{"formula": "Cd2Si2P3Sb", "sg": "C2", "xc": "DFT-PBEsol", "lowest zone-center optical phonon frequency (negative if imaginary) [1/cm]": 52.64}
{"formula": "tetragonal Ta₂TiVN₄", "sg": "P4mm", "xc": "vdW-DF-cx", "remark": "doubtful: it includes the strain energy of another functional's geometry", "heat of formation [eV per atom]": -1.35}
{"formula": "Heusler ScPd₂In", "sg": "Fm3̄m", "xc": "optB88-vdW", "lowest zone-center optical phonon frequency (negative if imaginary) [1/cm]": 96.01}
{"formula": "cubic LiCuSe", "sg": "F4̄3m", "xc": "SG4", "calculated Eg^dir [eV]": 0.447}